Computed values

With PBEsol, we obtain for a (111)-stacked superlattice of perovskite-structured SrTiO3 and LaScO3 (1 and 1 cation planes in turn, stress-free, space group Pc, pseudocubic axes a ≤ b ≤ c, single domain at 0 K and fixed strain) (remark: the same calculation in r2SCAN+rVV10 missed its lab check; the cell is polar, so this may be a frozen ferroelectric's response; omits the quantum motion that keeps real SrTiO3 non-polar) a lowest principal static permittivity of 41.3, a middle principal static permittivity of 45.4 and a highest principal static permittivity of 45.6.

With transition-state theory on r2SCAN+rVV10, we obtain for the reaction Si-O + H2O → Si-OH + H-O of one molecule with one Si-O bond in amorphous Zn2SiO4 (at one 1.62 Å bond picked as typical, with the attacked Si bonded to 4 O, and the leaving O to 1 Si and 2 Zn at angles of 120° and 141° to the bond) (remark: not checked against measurements; a learned potential made the glass; other bonds change too; the search is unsure in glasses with a metal; the highest of 2 saddles; rough, as the saddle's unstable mode wasn't resolved; the attacked bond doesn't fully break; no tunnelling or back reaction) a log10 of the rate per bond in s⁻¹ (in equilibrium with the gas at 1 bar, 400 °C) of -0.7 and a log10 of the rate per bond in s⁻¹ (in equilibrium with the gas at 1 bar, 900 °C) of 1.6.